Computed values

- thermal ALD of RuSi using [RuCl2(CO)3]2 followed by SiH3CH3 on Ru/Si-terminated CsCl-type RuSi(110), doses: 10 Pa for 2 s then 100 Pa for 10 s, with 5 s purges: a mean-field microkinetic model on RPBE//rev-vdW-DF2 (worse than guessing on published processes) (remark: this model missed its lab check; growth from the precursor alone may be false; the model has no sink for the precursor's carbon, so any that stays limits growth; saturation is unsure, as dense layers rebuild the surface; self-limited growth, off the film's composition, with solid C favoured) net Ru growth per cycle (100 °C) 1.2 atoms/nm², net Si growth per cycle (100 °C) 0.00 atoms/nm², net Ru growth per cycle (200 °C) 9.7 atoms/nm², net Si growth per cycle (200 °C) 0.013 atoms/nm², net Ru growth per cycle (300 °C) 14 atoms/nm², net Si growth per cycle (300 °C) 2.0 atoms/nm²
- Ru(C<sub>6</sub>H<sub>6</sub>)(chd)/purge/HCOOH/purge cycle for thermal Ru ALD on Ru(10-15), doses: 10 Pa for 2 s then 100 Pa for 10 s, with 5 s purges, chd: 1,3-cyclohexadiene: a mean-field microkinetic model on RPBE//rev-vdW-DF2 (worse than guessing on published processes) (remark: this model missed its lab check; every site acts as a step edge in the model; the precursor already loosens a ligand as it lands; the model has no sink for the precursor's carbon, so any that stays limits growth; unlimited, CVD-like growth from an endless supply of gas, with solid C favoured) net Ru growth per cycle (400 °C) 73 atoms/nm²